r2SCAN+rVV10 predicts that Si$_2$Cl$_6$/hydroxylated bixbyite Y$_2$O$_3$(111), bridging OH density 3.1 nm⁻² (adsorbed without dissociation, 0.52/nm²) (remark: partly dissociated, with a bond stretched by over 18%; at best metastable, as a reacted form is lower in r2SCAN+rVV10) has a closest bonding distance of adsorbate Cl to surface Y of 2.88 Å, a closest bonding distance of adsorbate Si to surface O of 1.62 Å, a shortest hydrogen bond donated by surface O-H groups, H···Cl distance of 2.26 Å, a largest Si-Cl bond length change, adsorbed minus free molecule of 0.399 Å and a largest change in d(Si–Si) from the free to the adsorbed molecule of 0.050 Å.